DFT results

| Compound | Space group | Theory | Remark | Result |
|---|---|---|---|---|
| KIrSe2 | R-3m | HLE17 | - | hole mass (harmonic mean over directions) 1.078 m_e |
| Pb2SeS | C2/m | GAM | doubtful | hole mass (harmonic mean over directions) 0.203 m_e |
| BaYO2Cl | P4mm | TASK | doubtful | hole mass (harmonic mean over directions) 4.294 m_e |
| CaSe3 | Aea2 | mTASK | - | hole mass (harmonic mean over directions) 0.640 m_e |
| MgCdSn2P4 | I-4 | r²SCAN | - | hole mass (harmonic mean over directions) 0.269 m_e; shear modulus (Hill average) 30.67 GPa; Young's modulus (Hill average) 79.40 GPa; elastic constant C11 91.24 GPa; elastic constant C12 50.44 GPa |
| Cd4ZnHgSe6 | Cm | SG4 | doubtful: the gap is so narrow that the bands may be inverted | hole mass (harmonic mean over directions) 0.075 m_e |
| Rb2NaLi3H6 | C2 | WC | - | hole mass (harmonic mean over directions) 0.603 m_e |
| Sc5InN6 | P-3m1 | PBEsol | doubtful: the gap is so narrow that the bands may be inverted | hole mass (harmonic mean over directions) 0.377 m_e |
| MgHgZnSe3 | P3m1 | r²SCAN+D4 | - | hole mass (harmonic mean over directions) 0.255 m_e |
| Al6NP5 | Pmm2 | PBEsol | doubtful: the gap is so narrow that the bands may be inverted | hole mass (harmonic mean over directions) 0.417 m_e |
| AlSiTe3 | C2/m | r²SCAN+SOC | - | hole mass (harmonic mean over directions) 0.317 m_e |
| Al2CO | R-3m | r²SCAN | - | hole mass (harmonic mean over directions) 0.621 m_e; energy relative to the P-4m2 structure -18.99 meV/atom |
| rock salt sodium bromide | - | PBEsol | - | hole mass (harmonic mean over directions) 0.948 m_e |
| Na5CuO4 | C2/m | r²SCAN+D3(BJ) | doubtful | hole mass (harmonic mean over directions) 7.730 m_e |
| Rb2I2Br3Cl | R3m | SG4 | - | hole mass (harmonic mean over directions) 1.359 m_e; shear modulus (Hill average) 3.26 GPa; Young's modulus (Hill average) 8.58 GPa; highest zone-centre vibration of the computed cell 236.6 cm⁻¹; energy of mixing from RbIBr2 and RbICl2 in the R-3m structure 2.163 meV/atom; Poisson's ratio (Hill average) 0.316 |
| PtS2Cl2 | C2/m | vdW-DF3-opt2 | doubtful | hole mass (harmonic mean over directions) 0.940 m_e |